AlGaMgS3Te in P1 / HSE06 / density ρ: 3.292 g/cm3 / avg. NN distance rNN: 2.344 Å / a: 5.633 Å / lattice constant b: 5.855 Å / c-axis lattice parameter: 6.471 Å / average distance between S and its 3 nearest neighbours: 2.349 Å
O6SrV2 in C2/m / PBEsol / density ρ: 3.236 g/cm3 / avg. NN distance rNN: 1.793 Å / a: 11.12 Å / lattice constant b: 3.682 Å / c-axis lattice parameter: 7.296 Å / angle β between the conventional lattice vectors a and c: 101.1 deg
tetrarooseveltite (AsBiO4) / PBEsol / density ρ: 7.607 g/cm3 / avg. NN distance rNN: 1.839 Å / a: 5.107 Å / c-axis lattice parameter: 11.65 Å / mean bond length between the As site and its 4 nearest neighbours: 1.724 Å; vs experiment: density 7.64 g/cm³ (tetrarooseveltite, scheelite type, from X-ray cell), a = 5.08, c = 11.7 Å (tetragonal)
BiCu2Sn4 in R-3m / r2SCAN / density ρ: 8.010 g/cm3 / avg. NN distance rNN: 2.790 Å / a: 4.417 Å / c-axis lattice parameter: 29.86 Å / mean bond length between the Bi site and its 8 nearest neighbours: 3.196 Å
9R-SZn in R3m / r2SCAN / density ρ: 4.132 g/cm3 / avg. NN distance rNN: 2.333 Å / a: 3.808 Å / c-axis lattice parameter: 28.07 Å / mean bond length between the S site and its 4 nearest neighbours: 2.334 Å; vs experiment: density 4.13 g/cm³ (matraite (3R), calculated from cell for pure SZn, X-ray), a = 3.82, c = 28.08 Å (9R, hexagonal axes)
Fe2CoNi3 in P2/m / r2SCAN / density ρ: 8.714 g/cm3 / avg. NN distance rNN: 2.473 Å / a: 4.333 Å / lattice constant b: 2.489 Å / c-axis lattice parameter: 6.126 Å / angle β between the conventional lattice vectors a and c: 90.07 deg
Ir2Si2W in P-3m1 / r2SCAN / density ρ: 14.02 g/cm3 / avg. NN distance rNN: 2.450 Å / a: 4.079 Å / c-axis lattice parameter: 5.132 Å / mean bond length between the W site and its 6 nearest neighbours: 2.596 Å
AsO4Sc in Cmmm / r2SCAN / density ρ: 4.822 g/cm3 / avg. NN distance rNN: 1.866 Å / a: 6.373 Å / lattice constant b: 6.733 Å / c-axis lattice parameter: 2.951 Å / mean bond length between the As site and its 6 nearest neighbours: 1.865 Å
Ag2Al2CdS8Zn3 in P1 / r2SCAN / density ρ: 4.105 g/cm3 / avg. NN distance rNN: 2.322 Å / a: 6.412 Å / lattice constant b: 6.672 Å / c-axis lattice parameter: 7.892 Å / average distance between Al and its 4 nearest neighbours: 2.259 Å
HfV3O8 in Immm / r2SCAN / density ρ: 6.087 g/cm3 / avg. NN distance rNN: 1.920 Å / a: 6.008 Å / lattice constant b: 6.424 Å / c-axis lattice parameter: 6.494 Å / average distance between V and its 6 nearest neighbours: 1.937 Å
AsCaMg2P in P3m1, m/n superlattice, m = 3, n = 3 / r2SCAN / density ρ: 2.885 g/cm3 / avg. NN distance rNN: 2.689 Å / a: 4.287 Å / c-axis lattice parameter: 21.11 Å / average distance between As and its 7 nearest neighbours: 2.822 Å / average distance between P and its 7 nearest neighbours: 2.786 Å
AuPdZr2 in Fm-3m / r2SCAN / density ρ: 10.46 g/cm3 / avg. NN distance rNN: 2.926 Å / a: 6.757 Å / mean bond length between the Zr site and its 8 nearest neighbours: 2.926 Å
C4NbSi3 in P3m1 / r2SCAN / density ρ: 4.137 g/cm3 / avg. NN distance rNN: 1.918 Å / a: 3.134 Å / c-axis lattice parameter: 10.63 Å / mean bond length between the Nb site and its 4 nearest neighbours: 2.076 Å
InSe2Tl in R3m / PBEsol / density ρ: 7.665 g/cm3 / avg. NN distance rNN: 2.902 Å / a: 3.939 Å / c-axis lattice parameter: 23.08 Å / mean bond length between the Tl site and its 6 nearest neighbours: 3.139 Å; vs experiment: InSe2Tl (tetragonal, I4/mcm): density 7.18 g/cm³ (single crystal, 293 K)
B2CaGeO6 in R-3 / r2SCAN / density ρ: 3.823 g/cm3 / avg. NN distance rNN: 1.527 Å / a: 4.708 Å / c-axis lattice parameter: 15.63 Å / mean bond length between the Ca site and its 6 nearest neighbours: 2.374 Å
AlAuHf in P63/mmc / r2SCAN / density ρ: 12.43 g/cm3 / avg. NN distance rNN: 2.706 Å / a: 4.427 Å / c-axis lattice parameter: 6.336 Å / mean bond length between the Hf site and its 14 nearest neighbours: 3.030 Å